DFT results

BaSn3 (Pm-3m) / DFT-r2SCAN / width of the photon-energy range with indefinite permittivity 0.00 eV / lowest principal plasma energy 4.42 eV / reflectance contrast between polarisations at 532 nm 0 points
Heusler YPd2Pb / DFT-r2SCAN / width of the photon-energy range with indefinite permittivity 0.00 eV / metric chroma (C*) 28 / lightness in CIE L*a*b* colour space 77 / a* (redness/greenness) 9 / b* color value (+ yellow, − blue) 26 / lowest principal plasma energy 5.07 eV